Computed values

Sc6C2Bi3 in I4/mmm, (101) surface, 4.3 Å film; r²SCAN; work function 2.97 eV
YNi2Ga, (11-20)-oriented film, thickness: approx. 12 Å, indexing: ordered cell, substitution: Al for outermost Ga; MVS; work function 4.22 eV
SiBiTe3, substitutional Ge on the Bi site (Ge_Bi) in a sheet, sublattice concentration 1/6; r²SCAN; work function 5.29 eV
(101)-oriented Ru4CuAl5 surface in P4/mmm, 11.8 Å thick layer; LDA; work function 3.93 eV
(100)-oriented SrScSn surface in P4/nmm, 7.2 Å thick layer; r2SCAN+SOC; work function 3.17 eV
(111)-oriented VRu3 surface in Pm-3m, 13.0 Å thick layer; vdW-DF-cx; work function 4.93 eV
(110)-oriented Ca8RhAg2 surface in C2/m, 10.0 Å thick layer; SOGGA; work function 2.70 eV
(010)-oriented CrAs2 surface in Cmc2_1, 22.7 Å thick layer; PBEsol; work function 4.86 eV